Simulation summary

According to HISS, interstitial N near the interface of amorphous Al2O3 on amorphous InGaZn4O7 (1.7 Å into the amorphous InGaZn4O7 from interface 1, bonded to 1 Al + 2 O at charge +3, bonded to 1 O + 3 Zn at charge -1) (remark: one site in one model; the glass itself may hold the carrier; not converged with the cell's size; its depth differs with its charge; the same calculation in HSE06 missed its lab check) has a transition level above valence band of amorphous InGaZn4O7 (+2/0) of 2.93 eV. According to TASK, C substituting for O near the a-HfO2/a-InGaZn4O7 interface (depth in a-HfO2 = 0.2 Å, relative to interface 1) (remark: one site in one model; a metastable level in HSE06; includes a wider rearrangement of the stack; the same calculation in HSE06 missed its lab check) has a transition level above valence band of amorphous InGaZn4O7 (+3/+2) of 1.81 eV and a transition level above valence band of amorphous InGaZn4O7 (+1/0) of 1.72 eV.